Calculated properties

Cu2SnS3 [Imm2] / r2SCAN meta-GGA / enthalpy of formation: -0.44 eV per atom [measured: Cu2SnS3 (phase not stated): formation enthalpy = -263.79 kJ/mol (298 K, from measured reaction enthalpy plus reference data)]
Au2In [I4/mcm] / DFT-LDA / mean atomic volume: 19.8 Å³ per atom
HfNbMo2C4 [Pmm2] / PET-OMAD-S (machine-learned potential) (remark: without LO-TO splitting) / top zone-centre optical mode: 667 cm⁻¹
GeSi5 [Imm2], uniaxially strained by -0.75% along [010] / r2SCAN meta-GGA / softest optical mode frequency at q = 0 (negative if unstable): 124.2 cm⁻¹ / lattice thermal conductivity (κxx + κyy + κzz)/3 at room temperature: 65.03 W m⁻¹ K⁻¹ / average lattice thermal conductivity of the isotopically pure crystal at room temperature: 72.07 W m⁻¹ K⁻¹
Pb2Sn2Se2STe [Pmmm] / r2SCAN meta-GGA / mean atomic volume: 28.9 Å³ per atom
Mg2HfTaN4 [P2/m] / HSE06 hybrid DFT (remark: doubtful: it includes the strain energy of another functional's geometry) / enthalpy of formation: -1.31 eV per atom
ZnAgIn2Al6 [Amm2] / PET-MAD-S 1.6 (machine-learned potential) / enthalpy of formation: 0.09 eV per atom
Cd4SnSe2Te3 [R3m] / r2SCAN meta-GGA / enthalpy of formation: -0.47 eV per atom